Computed values

| formula | space group | case | functional | remark | result |
|---|---|---|---|---|---|
| CsNiI₃ | P6₃/mmc | (10-10) slab, 20.5 Å thick film | r2SCAN+rVV10 | not the ground state | net magnetic moment μ 0.40 μ_B/atom |
| KBaSb | P6₃/mmc | - | r2SCAN | - | unit-cell edge length a 6.031 Å; unit-cell parameter c 7.447 Å |